Computed values

U$_2$CuSb$_4$ (P$\bar{4}$m2, no. 115) by DFT-r2SCAN => U 6d orbital occupancy per atom 2.7, U 5f orbital occupancy per atom 3.0, occupied U 5f band centre relative to E$_F$ -0.72 eV, Cu 3d orbital occupancy per atom 9.7, occupied Cu 3d band centre relative to E$_F$ -3.68 eV, Sb 5s orbital occupancy per atom 1.5
Ca$_5$PdAu$_2$ (Pbam, no. 55) by DFT-r2SCAN => Pd 4d orbital occupancy per atom 9.7, occupied Pd 4d band centre relative to E$_F$ -3.20 eV, Au 5d orbital occupancy per atom 9.9, occupied Au 5d band centre relative to E$_F$ -4.74 eV
CrH$_2$C$_4$PO$_4$ (Cmce, no. 64) by r2SCAN+rVV10 => P 3p orbital occupancy per atom 3.3, barycentre of the filled part of the P 3p band referenced to the valence band edge E$_v$ -3.71 eV, O 2p orbital occupancy per atom 4.4, barycentre of the filled part of the O 2p band referenced to the valence band edge E$_v$ -6.41 eV
Sr$_3$Pd$_3$Zn (C2/m, no. 12) by DFT-r2SCAN => Pd 4d orbital occupancy per atom 9.7, occupied Pd 4d band centre relative to E$_F$ -2.70 eV, Zn 3d orbital occupancy per atom 10, occupied Zn 3d band centre relative to E$_F$ -7.26 eV
SrLaRh4 (F-43m) by DFT-r2SCAN => La 5d orbital occupancy per atom 2.3, occupied La 5d band centre relative to E$_F$ -2.30 eV, La 4f orbital occupancy per atom 0.2, occupied La 4f band centre relative to E$_F$ -1.54 eV, Rh 4d orbital occupancy per atom 8.4, occupied Rh 4d band centre relative to E$_F$ -2.06 eV
CaHfCu$_4$Al$_2$ (P$\bar{6}$m2, no. 187) by DFT-r2SCAN => Hf 5d orbital occupancy per atom 3.4, occupied Hf 5d band centre relative to E$_F$ -2.62 eV, Cu 3d orbital occupancy per atom 9.7, occupied Cu 3d band centre relative to E$_F$ -3.46 eV, Al 3p orbital occupancy per atom 2.8, occupied Al 3p band centre relative to E$_F$ -2.87 eV
La$_2$RhGe$_6$ (P$\bar{3}$m1, no. 164) by DFT-r2SCAN => La 5d orbital occupancy per atom 2.2, occupied La 5d band centre relative to E$_F$ -3.58 eV, La 4f orbital occupancy per atom 0.3, occupied La 4f band centre relative to E$_F$ -1.61 eV, Rh 4d orbital occupancy per atom 8.4, occupied Rh 4d band centre relative to E$_F$ -3.01 eV
B$_8$O (P2$_1$/m, no. 11) by DFT-r2SCAN => B 2p orbital occupancy per atom 2.1, barycentre of the filled part of the B 2p band referenced to the valence band edge E$_v$ -4.34 eV, O 2p orbital occupancy per atom 4.7, barycentre of the filled part of the O 2p band referenced to the valence band edge E$_v$ -7.08 eV
SrB2S4 (Cccm) by DFT-r2SCAN => B 2p orbital occupancy per atom 2.3, S 3p orbital occupancy per atom 4.6, barycentre of the filled part of the S 3p band referenced to the valence band edge E$_v$ -2.63 eV
In$_2$GaSnSe$_6$ (C2/c, no. 15) by r2SCAN+rVV10 => Sn 5s orbital occupancy per atom 1.7, occupied Sn 5s band centre relative to E$_F$ -6.38 eV, Sn 5p orbital occupancy per atom 1.8, Se 4p orbital occupancy per atom 4.5, occupied Se 4p band centre relative to E$_F$ -3.01 eV
Na3Ba3Bi2As (P-62m) by r2SCAN+rVV10 => Ba 5p orbital occupancy per atom 6.0, barycentre of the filled part of the Ba 5p band referenced to the valence band edge E$_v$ -13.60 eV, Bi 6s orbital occupancy per atom 1.8, barycentre of the filled part of the Bi 6s band referenced to the valence band edge E$_v$ -9.57 eV, Bi 6p orbital occupancy per atom 4.9, barycentre of the filled part of the Bi 6p band referenced to the valence band edge E$_v$ -1.05 eV
NbFeRhPt (Pmmm, no. 47) by DFT-r2SCAN => Nb 4d orbital occupancy per atom 4.2, occupied Nb 4d band centre relative to E$_F$ -3.47 eV, Fe 3d orbital occupancy per atom 6.6, occupied Fe 3d band centre relative to E$_F$ -2.98 eV, Rh 4d orbital occupancy per atom 8.3, occupied Rh 4d band centre relative to E$_F$ -3.28 eV
MgHfB4 (P6/mmm) by DFT-r2SCAN => Hf 5d orbital occupancy per atom 2.9, occupied Hf 5d band centre relative to E$_F$ -4.06 eV, B 2p orbital occupancy per atom 2.7, occupied B 2p band centre relative to E$_F$ -4.45 eV
Cs$_3$Ag$_2$YF$_9$ (P$\bar{3}$m1, no. 164) by DFT-r2SCAN => F 2p orbital occupancy per atom 5.7, occupied F 2p band centre relative to E$_F$ -3.90 eV
La2Zn3Ga4Sn (P-4m2) by DFT-r2SCAN => Sn 5p orbital occupancy per atom 2.7, occupied Sn 5p band centre relative to E$_F$ -4.14 eV
Ba$_3$WO$_5$Br$_2$ (Cmcm, no. 63) by DFT-r2SCAN => Ba 5p orbital occupancy per atom 5.9, barycentre of the filled part of the Ba 5p band referenced to the valence band edge E$_v$ -10.64 eV, W 5d orbital occupancy per atom 3.1, barycentre of the filled part of the W 5d band referenced to the valence band edge E$_v$ -3.72 eV, O 2p orbital occupancy per atom 5.1, barycentre of the filled part of the O 2p band referenced to the valence band edge E$_v$ -1.92 eV
MgPa$_2$O$_6$ (Pnnm, no. 58) by DFT-r2SCAN => Pa 6d orbital occupancy per atom 1.5, barycentre of the filled part of the Pa 6d band referenced to the valence band edge E$_v$ -3.18 eV, Pa 5f orbital occupancy per atom 1.4, barycentre of the filled part of the Pa 5f band referenced to the valence band edge E$_v$ -1.89 eV, O 2p orbital occupancy per atom 4.7, barycentre of the filled part of the O 2p band referenced to the valence band edge E$_v$ -2.17 eV
Ca$_2$BiIrO$_6$ (R$\bar{3}$, no. 148) by DFT-r2SCAN => O 2p orbital occupancy per atom 5.1, barycentre of the filled part of the O 2p band referenced to the valence band edge E$_v$ -3.69 eV
Ti$_3$Fe$_2$Ga$_3$ (P$\bar{6}$2m, no. 189) by DFT-r2SCAN => Ga 4p orbital occupancy per atom 2.4, occupied Ga 4p band centre relative to E$_F$ -3.25 eV
Ca2NbPt3Ge4 (P-4m2) by DFT-r2SCAN => Ge 4p orbital occupancy per atom 3.1, occupied Ge 4p band centre relative to E$_F$ -3.53 eV
TlGdP$_2$S$_6$ (P2$_1$, no. 4) by r2SCAN+rVV10 => Tl 6s orbital occupancy per atom 2.0, barycentre of the filled part of the Tl 6s band referenced to the valence band edge E$_v$ -3.64 eV, Tl 6p orbital occupancy per atom 0.9, Gd 5d orbital occupancy per atom 1.7, Gd 4f orbital occupancy per atom 7.1, barycentre of the filled part of the Gd 4f band referenced to the valence band edge E$_v$ -4.96 eV
K$_3$NaOsO$_6$ (R$\bar{3}$c, no. 167) by DFT-r2SCAN => K 3p orbital occupancy per atom 6.0, barycentre of the filled part of the K 3p band referenced to the valence band edge E$_v$ -11.61 eV, Os 5d orbital occupancy per atom 4.6, barycentre of the filled part of the Os 5d band referenced to the valence band edge E$_v$ -5.30 eV, O 2p orbital occupancy per atom 4.9, barycentre of the filled part of the O 2p band referenced to the valence band edge E$_v$ -1.76 eV
Tl$_2$CuI$_2$F$_2$ (P$\bar{1}$, no. 2) by r2SCAN+U+rVV10 => Tl 6s orbital occupancy per atom 1.9, barycentre of the filled part of the Tl 6s band referenced to the valence band edge E$_v$ -3.50 eV, Tl 6p orbital occupancy per atom 0.7, barycentre of the filled part of the Tl 6p band referenced to the valence band edge E$_v$ -3.12 eV, Cu 3d orbital occupancy per atom 9.3, barycentre of the filled part of the Cu 3d band referenced to the valence band edge E$_v$ -4.10 eV
Ba$_3$Si$_2$B$_6$O$_{16}$ (P$\bar{1}$, no. 2) by DFT-r2SCAN => Ba 5p orbital occupancy per atom 5.9, barycentre of the filled part of the Ba 5p band referenced to the valence band edge E$_v$ -10.20 eV, Si 3p orbital occupancy per atom 1.0, barycentre of the filled part of the Si 3p band referenced to the valence band edge E$_v$ -5.13 eV, B 2p orbital occupancy per atom 1.1, barycentre of the filled part of the B 2p band referenced to the valence band edge E$_v$ -5.40 eV